A H_i center in Ag6Mo10O33 (No. 2) was studied in DFT-HSE06 (remark: further charges may be stable), where its transition level above valence band (+1/0) equals 2.01 eV and its transition level below conduction band (+1/0) equals 1.11 eV. Within DFT-HSE06, a Sr_Ag center in AgAlO2 (No. 33) is found to have a transition level above valence band (+1/0) of 2.32 eV and a transition level below conduction band (+1/0) of 0.07 eV. A V_O center in YScO3 (No. 62) (8d: 0.19, 0.57, 0.69) was studied in DD-RSH-CAM (remark: further charges may be stable), where its transition level above valence band (+2/+1) equals 4.08 eV, its transition level below conduction band (+2/+1) equals 3.66 eV, its transition level above valence band (+1/0) equals 4.88 eV, its transition level below conduction band (+1/0) equals 2.85 eV, its transition level above valence band (0/-1) equals 6.44 eV and its transition level below conduction band (0/-1) equals 1.30 eV. Te on Al's site in CaAl2Te4 (P4/nbm) (site 2d at 0.75 0.25 0.5) was studied in r2SCAN+rVV10 with HSE06 band edges, where its transition level above valence band (+1/0) equals 0.99 eV, its transition level below conduction band (+1/0) equals 0.98 eV, its transition level above valence band (0/-1) equals 1.39 eV, its transition level below conduction band (0/-1) equals 0.59 eV, its transition level above valence band (-1/-3) equals 1.89 eV and its transition level below conduction band (-1/-3) equals 0.09 eV. A Ce_Ga center in CuAu-ordered GaAs0.5P0.5 (No. 115) was studied in r2SCAN with HSE06 band edges, where its transition level above valence band (+1/0) equals 0.31 eV and its transition level below conduction band (+1/0) equals 1.59 eV. The Ti_Al-Y_Al complex in wurtzite AlN was studied in DFT-HSE06, where its transition level above valence band (+1/0) equals 3.55 eV, its transition level below conduction band (+1/0) equals 2.05 eV, its transition level above valence band (0/-1) equals 4.87 eV and its transition level below conduction band (0/-1) equals 0.73 eV. A Li_Zn center in Ag2Zn3F8 (No. 12) (Wyckoff position 2a (0, 0, 0)) was studied in r2SCAN with HSE06 band edges (remark: further charges may be stable; Its formation energy is below zero at every Fermi level, so either the crystal takes up this defect in bulk, or a competing phase that would limit it isn't listed), where its transition level above valence band (0/-1) equals 2.10 eV and its transition level below conduction band (0/-1) equals 1.50 eV. Within r2SCAN with HSE06 band edges, Ga on Be's site in BeAl2SiN4 (I-42m) is found to have a transition level above valence band (+1/0) of 4.62 eV and a transition level below conduction band (+1/0) of 0.07 eV. Within DD-RSH-CAM, S vacancy in CuZn2GaS4 (I-42m) is found to have a transition level above valence band (+2/0) of 1.18 eV, a transition level below conduction band (+2/0) of 2.19 eV, a transition level above valence band (0/-1) of 2.87 eV, a transition level below conduction band (0/-1) of 0.49 eV, a transition level above valence band (-1/-2) of 3.07 eV and a transition level below conduction band (-1/-2) of 0.29 eV. Within r2SCAN with HSE06 band edges, a Mg_Cu center in Cu3PSe4 (No. 121) (Wyckoff position 2a (0, 0, 0)) (remark: further charges may be stable) is found to have a transition level above valence band (+1/0) of 0.93 eV and a transition level below conduction band (+1/0) of 0.02 eV. A Nb_Hf center in Mg2HfO4 (No. 12) was studied in DD-RSH-CAM, where its transition level above valence band (+1/0) equals 4.37 eV, its transition level below conduction band (+1/0) equals 3.06 eV, its transition level above valence band (0/-1) equals 5.93 eV and its transition level below conduction band (0/-1) equals 1.50 eV. A Se_S center in ordered Mg0.5Zn0.5Se0.5S0.5 (No. 156) was studied in r2SCAN with HSE06 band edges (remark: Its formation energy is below zero at every Fermi level, so either the crystal takes up this defect in bulk, or a competing phase that would limit it isn't listed), where its transition level above valence band (+1/0) equals 0.01 eV and its transition level below conduction band (+1/0) equals 2.85 eV.